Simulation summary

PH₃/TiN(100), clean surface, molecular adsorbate, areal density 0.86 nm⁻² by rev-vdW-DF2 (remark: the program warned about an electronic state) => d_min(P_ads-Ti_surf) 2.64 Å
neutral Ar atom interacting with a neutral Te atom in vacuum, lowest electronic state found, relative to the separated-atom limit by scalar-relativistic ωB97M-V (remark: not checked against measurements) => E_int at R = 3.25 Å 0.066 eV, E_int at R = 3.5 Å 0.008 eV
gas-phase dissociative electron attachment e⁻ + MoMeF3 → MoF3⁻ + CH3 by r²SCAN-D4//ωB97X-D3(BJ) (remark: not checked against measurements; a ground state's spin is unsure) => thermodynamic energy threshold E_thr at 0 K 1.09 eV
H-terminated Si₀.₅Ge₀.₅(100)-(2×1) (one H per dimer atom), reaction Si-H* + Ru(tmm)(CO)3 → Si-Ru(CO)3(tmm·H)* (Ru(tmm)(CO)3 = tricarbonyl(trimethylenemethane)ruthenium), A = 1.22 nm², P = 10 Pa by transition-state theory on rev-vdW-DF2//r²SCAN+rVV10 (remark: this method missed its lab check on sticking probabilities; from a constrained structure, not a true saddle; one random arrangement of the alloy; with estimated vibrations) => lg(r_net / s⁻¹) per site, competing pathways excluded, T = 150 °C -17.3, lg(r_net / s⁻¹) per site, competing pathways excluded, T = 250 °C -14.1, lg(r_net / s⁻¹) per site, competing pathways excluded, T = 350 °C -12.0, lg(r_net / s⁻¹) per site, competing pathways excluded, T = 450 °C -10.5